Simulation summary

We ran rev-vdW-DF2//r2SCAN+rVV10 on the removal of one surface atom as GeH2Cl(g) on Ge(111) terminated with 1 ML H (one per top Ge atom) and loaded with 3.2 HCl/nm² (surface area of 1.25 nm² per cell) (remark: not checked against measurements; a rebuilt layer, which a real surface needn't reach; an upper bound) and found that its ΔE_rem (minimum over sites found, any ligands supplied by the surface) is 2.97 eV. We ran r2SCAN+rVV10 on the removal of one surface atom as SiF4(g) on initially bare α-quartz SiO2(0001), closed by siloxane bridges, after replacing 2.8 O per nm² by 2 F each (1.44 nm² cell) (remark: not checked against measurements; an upper bound) and found that its ΔE_rem (minimum over sites found, any ligands supplied by the surface) is 6.98 eV. We ran r2SCAN+rVV10 on the removal of one surface atom as AlCl3(g) on initially clean amorphous Al2O3 after adsorption of 7.2 HCl/nm² (surface area of 1.11 nm² per cell) (remark: not checked against measurements; a rebuilt layer, which a real surface needn't reach; an upper bound; one patch of a glass that a learned potential made) and found that its ΔE_rem (minimum over sites found, any ligands supplied by the surface) is 4.56 eV. We ran rev-vdW-DF2//r2SCAN+rVV10 on the removal of one surface atom as SrCl2(g) on SrO-terminated, hydroxylated and reconstructed tetragonal SrTiO3(001) surface with two-Sr-bridging OH and lattice OH, after exchanging 3.3 OH per nm² for Cl (surface area of 1.21 nm² per cell) (remark: not checked against measurements; an upper bound) and found that its ΔE_rem (minimum over sites found, any ligands supplied by the surface) is 4.05 eV. When the removal of one surface atom as ZrBr4(g) on ZrN(100) + 7.2 Br/nm² (adsorbed on the bare surface) (surface area of 0.84 nm² per cell) is calculated with r2SCAN+rVV10 (remark: not checked against measurements; an upper bound), the ΔE_rem (minimum over sites found, any ligands supplied by the surface) is 5.03 eV. We ran rev-vdW-DF2//r2SCAN+rVV10 on the removal of one surface atom as AgH(g) on initially bare Ag(111), after adsorbing 27.8 H per nm² (0.86 nm² cell) (remark: not checked against measurements; a rebuilt layer, which a real surface needn't reach; an upper bound) and found that its ΔE_rem (minimum over sites found, any ligands supplied by the surface) is 2.74 eV. We ran RPBE//r2SCAN+rVV10 on the removal of one surface atom as TaH(g) on H-adsorbed cubic TaN(100) (θ = 7.8 H/nm², initially adsorbate-free surface) (surface area of 0.77 nm² per cell) (remark: not checked against measurements; a rebuilt layer, which a real surface needn't reach; an upper bound; r2SCAN+rVV10's magnetism here may be an artefact; the starting surface has a lower form) and found that its ΔE_rem (minimum over sites found, any ligands supplied by the surface) is 7.41 eV. We ran rev-vdW-DF2//r2SCAN+rVV10 on the removal of one surface atom as Al(g) on initially unpassivated aluminum (100) surface with iodine adsorbed to an areal density of 0.8 atoms/nm² (surface area of 1.27 nm² per cell) (remark: not checked against measurements; an upper bound) and found that its ΔE_rem (minimum over sites found, any ligands supplied by the surface) is 3.36 eV.